Computed values

When CaPbHf2O6 (P4/mmm) is calculated with PBEsol, the theoretical smallest direct gap is 2.893 eV. We ran revTPSS on MnTe (P63/mmc) (at 16 GPa) (remark: doubtful: a missing or small moment may come from starting with too little spin, or none) and found that its density of states at the Fermi level is 0.699 states/eV per atom and its mean Fermi velocity is 3.943 10⁵ m/s. We ran PBE on Zr4CdGeC2 (#187) and found that its density is 6.817 g/cm³, its mean distance to the nearest neighbour is 2.486 Å, its lattice constant a is 3.333 Å, its lattice constant c is 14.53 Å and its mean distance from the Cd site to its 12 nearest neighbours is 3.270 Å. We ran HSE06 on Hf3Si3N8 (R-3m) and found that its theoretical smallest direct gap is 3.003 eV. We ran GW (G₀W₀@PBE) on InAl2P3 (#156) and found that its theoretical band gap is 1.86 eV. We ran r2SCAN on nickel disilicide (NiSi2) (#225) (at 8 GPa) and found that its density of states within about 0.2 eV of the Fermi level is 0.269 states/eV per atom and its mean Fermi velocity is 7.097 10⁵ m/s. We ran PBE on Li3In (#221) and found that its density of states within about 0.2 eV of the Fermi level is 0.439 states/eV per atom and its mean Fermi velocity is 8.147 10⁵ m/s. When DyZnPO (#166) is calculated with r2SCAN, the net magnetic moment is 1.23 μB/atom. When IrNiGe2 (#31) (biaxially strained by -2% in the (001) plane) is calculated with PBEsol, the density of states within about 0.2 eV of the Fermi level is 0.185 states/eV per atom, the energy relative to the unstrained cell is 10.57 meV/atom and the mean in-plane stress, positive in tension is -5.865 GPa. When SiGe (#156) (+3.6% [11-20] uniaxial strain) is calculated with LDA, the energy relative to the unstrained cell is 12.35 meV/atom and the uniaxial stress, positive in tension is 5.021 GPa. We ran PBEsol on Li2PdO2 (#71) (-1.5% [010] uniaxial strain) and found that its theoretical band gap is 1.18 eV. We ran PBEsol on PdNiGe2 (#31) ([100] axis strained by +1%, remaining dimensions unchanged) and found that its density of states within about 0.2 eV of the Fermi level is 0.267 states/eV per atom, its energy relative to the unstrained cell is 0.638 meV/atom and its uniaxial stress, positive in tension is 1.622 GPa.